Computed values

When an O atom (bonded to 3 In and 1 Ga; 3.35 Å from the defect) at interstitial H (charge -1; as a hydroxyl; nearest metals Ga at 2.5 Å, In at 2.7 Å, In at 2.9 Å, In at 2.9 Å and Zn at 3.0 Å) in amorphous InGaZnO4 (a-InGaZnO4) is calculated with LAK on r²SCAN geometries (remark: such values missed their lab check; a learned potential made the glass; it may ionize in a larger cell; metals trap two of the electrons, and in HSE06 such forms are almost never as stable as charge +1; includes a lasting rearrangement of the glass), the ¹⁷O C_Q is 1.96 MHz.